optPBE-vdW gives TiTa2W3 (P4/mmm) a formation enthalpy of -0.04 eV atom⁻¹.
DFT (PBEsol) predicts that rhombohedral V2GaC (R-3m) has a ρ_0λ averaged over transport directions of 11.95 10⁻¹⁶ Ω m², a (ρλ)_ab of 12.11 10⁻¹⁶ Ω m², a c-axis resistivity–mean free path product of 11.64 10⁻¹⁶ Ω m², a polycrystalline Poisson's ratio ν (Hill average) of 0.273, a longitudinal sound speed in the polycrystalline material of 6.928 km/s and an aggregate shear-wave velocity V_S of 3.871 km/s.
HSE06+BSE predicts that orthorhombic MnAlF5 (Immm) (biaxial ε_∥ = +2.4%, (100) plane) has a binding energy of the lowest zero-momentum exciton of 2.414 eV and a 589 nm refractive index with excitonic contributions included of 1.400.
hybrid DFT (HSE06) predicts that hexagonal RbBaP (P63/mmc) has a calculated band gap E_g of 1.36 eV.
DFT (r2SCAN) predicts that TiHf2NbC4 (Pmm2) has a formation enthalpy of -1.00 eV atom⁻¹.
DFT (r2SCAN) gives orthorhombic Sc3HfZr2Ru6 (Immm) a calculated band gap E_g of 0.00 eV.
DFT (PBEsol) predicts that NaTl2GaF6 (P-3m1) has a formation enthalpy of -2.31 eV atom⁻¹.
DFT (PBEsol) predicts that monoclinic PbZn3Se2STe (Cm) has a conduction-band effective mass of 0.23 m₀.